First-principles data

According to r²SCAN+SOC, the (11-20) surface of ZrPtGe (P63mc) (4.3 Å film) has a work function of 4.51 eV.
According to PET-OMAD-S (machine-learned potential), the (10-10) surface plane of HfCuZn (No. 189) (5.8 Å thick) has a surface energy of 2.18 J/m².
According to vdW-DF3-opt2, K$_\text{La}$ (3-fold site) in La$_7$Pt$_2$Te$_2$ (No. 44) (1 out of 21) (remark: doubtful: it includes the strain energy of another functional's geometry) has a substitution energy of 1.15 eV.
According to SevenNet-l3i5 (machine-learned potential), Mn$_2$VCo$_4$Ga (No. 38) (remark: doubtful: it relaxed to a cell whose proportions differ from the given one's by over 8%) has a volume of 11.5 Å³ per atom.
At the HSE level, TlCuZrSe$_3$ (No. 63) shows a theoretical widest gap near the Fermi level of 1.051 eV and a theoretical gap between filled and empty levels of 1.051 eV.
At the PET-MAD-S 1.6 (machine-learned potential) level, Al$_3$InSbTe$_3$ (No. 71) shows a transverse speed of sound in a polycrystal of 2.569 km/s and an elastic Debye temperature of 288.3 K.
At the HISS level, the (10-10) surface plane of CdSn$_3$Se$_4$ (No. 166) (4.8 Å thick) (remark: doubtful: the cells may differ in a second way, such as a distortion that only some of them made, so their differences needn't come from the stated change) shows a theoretical band gap of 0.79 eV.
According to LDA, WCo$_2$Al (No. 123) (remark: doubtful: it includes the strain energy of another functional's geometry) has a formation energy of -0.37 eV per atom.
At the r²SCAN level, RbKCl2 (Fm-3m) shows a theoretical widest gap near the Fermi level of 5.758 eV and a theoretical gap between filled and empty levels of 5.758 eV.
According to rVV10, In3Ga3S2Te4 (Cm) (remark: without LO-TO splitting) has a highest zone-center phonon frequency of 281 cm⁻¹.
According to BEEF-vdW, the (1 1 0) surface plane of IrNiCuAl (No. 216) (4.1 Å thick) has a density of states within about 0.2 eV of the Fermi level of 0.960 states/eV per atom.
At the r²SCAN level, Co$_6$BPb$_2$ (No. 225) shows a formation energy of 0.30 eV per atom.
At the PET-MAD-S 1.6 (machine-learned potential) level, P$_\text{Te}$ in LaYBiTe (No. 160) (1 out of 7) shows a substitution energy of -0.34 eV.
At the r²SCAN+rVV10 level, the (100) surface of Be2Zn3SSe4 (I-4m2) (5.7 Å film) shows an electron affinity of 3.82 eV.
According to GGA-PBEsol, the (110) surface of WVO4 (I41md) (7.1 Å film) has a surface energy of 1.27 J/m².
At the r²SCAN level, Re$_\text{Al}$ in AlB$_2$ (No. 164) (1 out of 18) shows a lattice constant a of 2.992 Å, a lattice constant c of 3.259 Å, a mean distance from the doped site to its 12 nearest neighbours of 2.395 Å and a change in volume per atom of -0.249 %.
According to GGA-PBEsol, the (0 1 0) surface plane of La$_2$RhSn$_4$ (No. 38) (6.9 Å thick) has a mean distance to the nearest neighbour of 2.861 Å and a shortest distance between two atoms of 2.536 Å.
At the r²SCAN+rVV10+SOC level, As$_\text{Si}$ (4-fold site) in CaNiSi$_2$ (No. 15) (1 out of 16) (remark: doubtful: it includes the strain energy of another functional's geometry) shows a substitution energy of -0.04 eV.
According to SCAN+rVV10, Ge$_\text{Al}$ (site 2 of 2) in AgCu$_{15}$Al$_4$ (No. 123) (Ge doping level: 25%) has a density of states within about 0.4 eV of the Fermi level of 0.282 states/eV per atom.
According to rSCAN, the (1 1 0) surface plane of FeGaAl (No. 107) (10.7 Å thick) has a work function of 4.52 eV.
At the revM06 level, a vanadium substitutional on zinc in wurtzite ZnS (No. 186) (1 out of 24) shows a theoretical gap between filled and empty levels of 3.887 eV, a net spin moment of the cell of 3 μB and a largest spin moment on one atom of 2.634 μB.
According to GGA-PBEsol, Ta3MnGa2C2 (P3m1) has a largest spin moment on one atom of 1.084 μB.
According to r²SCAN+rVV10, Al$_6$As$_5$Sb (No. 25) has a theoretical widest gap near the Fermi level of 1.115 eV and a theoretical gap between filled and empty levels of 1.115 eV.
According to GW (G0W0 from PBEsol), the (1 1 0) surface plane of full-Heusler Ba$_2$AuSb (8.6 Å thick) has a theoretical smallest direct gap of 1.274 eV.